Simulation summary

Calculations on ScIrSi [Pnma] with DFT (r2SCAN) yield a shear modulus of 98 GPa and a Young's modulus of 249 GPa.
Calculations on BeF2 [C2/c] with r²SCAN0 yield a calculated band gap of 11.8 eV.
With r²SCAN+U, we obtain for Cu2NiCl6 [C2/m] a density of 3.29 g/cm³ and an energy above competing phases of 26 meV/atom.
With DFT (r2SCAN), we obtain for Ir₅ReRu₂ [P4/mmm, No. 123] a net magnetic moment of 0.0 μB per atom.
With DFT (r2SCAN), we obtain for InO₆PrSnSr [Pc, No. 7] a volume of 14 Å³ per atom.
With r²SCAN+U, we obtain for LaO₆Ti₃ [C2/c, No. 15] a volume of 12 Å³ per atom.
Calculations on F₂NbSe [Cmmm, No. 65] with DFT (r2SCAN) yield a net magnetic moment of 0.0 μB per atom.
Calculations on AgF₆FeRb [P4̄2₁m, No. 113] with r²SCAN+U yield a shear modulus of 22 GPa and a Young's modulus of 57 GPa.
With HSEsol, we obtain for CuFe₂RbSe₄ [P3₁, No. 144] a calculated band gap of 1.6 eV.
Calculations on Y2HfFe6Ru3B6 [R-3m] with DFT (r2SCAN) yield a largest atomic moment of 1.99 μB, a magnetisation of 0.64 T, a size of the spin polarisation at Fermi level of 53 % and a lead of parallel spins over the best other order of 20.2 meV per magnetic atom.
With hybrid DFT (HSE06), we obtain for Cs₇Ge₈Li [Pa3̄, No. 205] a calculated least direct gap of 1.80 eV.
Calculations on Th2RuAl3 [P63/mmc] with DFT (r2SCAN) yield a volume of 20 Å³ per atom.